## rhombohedral IrNb7 in R-3m, No. 166
r2SCAN results
N(E) within ~0.4 eV of EF: 0.801 states/eV per atom

## tetragonal ordered Mg0.5Cd0.5Te in P-4m2, No. 115
AM05 results
volume per atom: 34.3 Å^3/atom

## monoclinic Co7RuTa4 in P2/m, No. 10
PBEsol results
volume per atom: 12.6 Å^3/atom

## hexagonal TlBa2PCl2 in P-6m2, No. 187
PBE0@PBE results
calculated VBM–CBM gap: 2.01 eV

## tetragonal AgSe in I4/m, No. 87, -1.2% uniaxial strain along [001]
LDA results
N(E) within ~0.2 eV of EF: 0.336 states/eV per atom

## monoclinic ZrTi2SiGe5 in C2, No. 5
rev-vdW-DF2 results
remark: doubtful: it includes the strain energy of another functional's geometry
formation enthalpy: -0.40 eV atom⁻¹

## tetragonal ZnRb2Cl2Br2 in I4/mmm, No. 139
PBEsol results
formation enthalpy: -1.58 eV atom⁻¹

## trigonal TiVCrN3 in P3m1, No. 156
r2SCAN results
remark: not the ground state
N(E) within ~0.2 eV of EF: 0.497 states/eV per atom
spin polarisation in the vicinity of the Fermi level: 41.70 %
largest local magnetic moment (spin contribution): 2.356 Bohr magnetons

## tetragonal Ru6TiScB in P4/nmm, No. 129
LDA results
remark: doubtful: it includes the strain energy of another functional's geometry
formation enthalpy: -0.25 eV atom⁻¹

## tetragonal NbGaBa2O6 in P4/mmm, No. 123, -0.8% uniaxial strain along [100]
GW (G0W0@PBEsol) results
calculated VBM–CBM gap: 2.33 eV

## orthorhombic ZrTaHf in Imma, No. 74
vdW-DF3-opt2 results
remark: doubtful: it includes the strain energy of another functional's geometry
total energy with respect to the P3m1 structure: 143.3 meV per atom

## Ag2CdSnSe2Te2 in C2
HSE06 results
volume per atom: 31.0 Å^3/atom

## hexagonal Hf2CAs in P63/mmc, No. 194, +2% biaxial strain in the (0001) plane
r2SCAN results
N(E) within ~0.2 eV of EF: 0.402 states/eV per atom
energy difference ΔE with respect to the unstrained lattice: 12.44 meV per atom
mean in-plane normal stress in the tension-positive convention: 6.064 GPa

## tetragonal RuYPO in P4/nmm, No. 129, +0.5% biaxial strain in the (001) plane
LDA+SOC results
calculated VBM–CBM gap: 0.00 eV

## monoclinic K3BP2 in C2/c, No. 15
PBEsol results
incompressibility: 20 GPa

## orthorhombic PdRb2S2 in Cmc21, No. 36
r2SCAN results
incompressibility: 35 GPa